| formula | symmetry | case | theory | remark | result |
|---|---|---|---|---|---|
| diamond cubic Si | Fd-3m | interstitial Zn, net spin 0 μB at charge +2 and 1 μB at charge +1 | HISS | this method missed its lab check | transition level above valence band (+2/+1) 0.53 eV; transition level below conduction band (+2/+1) 0.89 eV |
| wurtzite InN | P63mc | Sn on In's site | DD-RSH-CAM + a hydrogenic model with r2SCAN's band mass | an unsure finite-size correction; this method missed its lab check | transition level above valence band (+1/0) 0.68 eV; transition level below conduction band (+1/0) 0.00 eV |